Computed values

We ran r2SCAN+rVV10 on a vacuum-separated Hf0.5Zr0.5O2 (101) slab containing 5 cation planes and constructed from the tetragonal structure (space group P42/nmc) (indices in the a, b, c = 3.6, 3.6, 5.2 Å setting, Hf/Zr alternating plane by plane, adsorbate-free) (remark: not checked against measurements; the k-mesh can miss a band edge) and found that its electron affinity E_vac − EC (bulk EC, avg. of both faces) is 2.82 eV.
We ran ωB97M-V/C-PCM//B3LYP-D4 with no outer waters and a literature proton hydration energy on the reaction [As(OH)3] + Cl⁻ + H⁺ ⇌ [AsCl(OH)2] + H2O in aqueous solution (remark: not checked against measurements, and ωB97M-V/SMD's mean absolute error on binding constants is 8.1 log units) and found that its logarithmic equilibrium constant log K at 25 °C is -2.3.
When β1-NiZn is calculated with PBEsol (remark: not checked against measurements), the electron-phonon interaction constant lambda is 0.121, the transport electron-phonon coupling constant λtr along a is 0.134, the transport electron-phonon coupling constant λtr along c is 0.144 and the Allen-Dynes logarithmic average phonon frequency is 16.9 meV.
We ran HSE06 on r2SCAN geometries on an extra La atom in amorphous TiO2 (Fermi level at mid-gap) (remark: not checked against measurements; a learned potential made the glass) and found that its minimum-energy charge state q is 3 e.
When the reaction BuSH → SBu* + H* (by S-H scission, with the H going to the surface's O; BuSH = butanethiol) on Mo(110) with a (2×1) overlayer of 0.5 ML O in threefold hollow sites (1.12 nm² surface unit cell) is calculated with RPBE//r2SCAN+rVV10 (remark: r2SCAN+rVV10 missed its lab check on barriers), the activation barrier from the adsorbed state is 0.32 eV and the apparent activation energy relative to the separated reactants is 0.35 eV.
We ran transition-state theory on HSE06-D3(BJ)//r2SCAN+rVV10 on bis(ethylcyclopentadienyl)ruthenium adsorbed on a full inhibitor layer of (dimethylamino)trimethylsilane (bound by SiMe3(NMe2) → SiC4H12N* + CH3*; 0.9 per nm²) on Al2O3 (amorphous, bare surface) (1.11 nm² surface unit cell) (remark: not checked against measurements; one patch of a glass that a learned potential made; with estimated vibrations) and found that its activation energy for molecular desorption from the Arrhenius equation at 250 °C is 1.28 eV, its log10[k_des,mol (s⁻¹)] at 150 °C is 3.0, its log10[k_des,mol (s⁻¹)] at 250 °C is 5.9 and its log10[k_des,mol (s⁻¹)] at 350 °C is 7.9.
We ran DD-r2SCAN on an aluminum atom occupying a scandium lattice site in C-type Sc2O3 (ground-state configuration in each charge state) (remark: the supercell may bias an open shell's anisotropy; not checked against measurements) and found that its (dE_f/dε_∥)_min over orientations, (001) biaxial strain, tension positive, q = -1, EF = E_VBM is 71 meV/%, its largest (most positive) strain derivative of the formation energy among defect orientations, (001) biaxial tension, charge state -1, Fermi level at the valence band maximum is 76 meV/%, its strain derivative of the defect formation energy for uniaxial stress along [110] (tensile strain positive), charge state -1, EF at the VBM, minimum over defect orientations is 13 meV/% and its max. dE_f/dε over orientations (uniaxial stress ∥ [110], tensile ε > 0, q = -1, EF = E_VBM) is 45 meV/%.
We ran r2SCAN+rVV10 on OH/NH-terminated β-Si3N4(0001) (6.0/6.0 per nm²) after swapping 4.0 OH per nm² for Cl (surface unit cell of 1.50 nm²) (remark: the starting surface has a lower form) and found that its shift of the vacuum level from the unmodified surface, relative to the potential deep in the slab is -0.15 eV.
We ran ωB97X-D3(BJ) on the gas-phase ligand exchange Ni(tmeda)Cl2 + AlH3 → NiH(tmeda)Cl + AlH2Cl (tmeda: tetramethylethylenediamine) (remark: a ground state's spin is unsure) and found that its r_Ni–H (new bond in product 1) is 1.56 angstrom, its Mayer bond order of the new Ni-H bond in the first product is 0.90 and its first product's Hirshfeld charge on nickel is 0.18 e.
When the displacement of 3 H2O from [Ba(H2O)9]²⁺(aq) by C3H2O4²⁻(aq) to form [Ba(C3H2O4)(H2O)6](aq) (ligand, in any protonation state: malonate) is calculated with ωB97M-V/SMD//B3LYP-D4 with no outer waters (remark: this method missed its lab check; the method's mean absolute error on like measurements is 8.1 log units), the log10 of the complex formation constant at 25 °C is 7.1 and the standard Gibbs energy of reaction (ΔrG°) at 25 °C is -40.7 kJ mol⁻¹.
When a pair made of a hydrogen interstitial and a nitrogen interstitial in Si-I (charge 0, atom: N with 1 H at 1.02 Å and 2 Si at 1.70 to 1.71 Å, part of the defect) is calculated with r2SCAN ΔSCF (remark: such values missed their lab check; one k-point can split like atoms by about 0.3 eV; r2SCAN's shift here is over 25% off that measured for like bonds), the N 1s core-level shift with respect to N_Si in the -1 charge state is 0.03 eV, the initial-state contribution to the N 1s core-level shift relative to substitutional N on the Si site in charge state -1 is -0.67 eV and the final-state contribution to the N 1s core-level shift relative to N on the Si site in charge state -1 is 0.70 eV.
We ran transition-state theory on HSE06-D3(BJ)//r2SCAN+rVV10 on butanethiol adsorbed on monoclinic HfO2(001) after amination to coverages of 3.8 nm⁻² bridging NH2 and 3.8 nm⁻² bridging OH (surface cell area 1.06 nm², p = 10 Pa) (remark: not checked against measurements; the slab has a lower form) and found that its log₁₀ of the equilibrium fractional surface coverage of the undissociated molecule at 250 °C, reactions excluded is -5.2.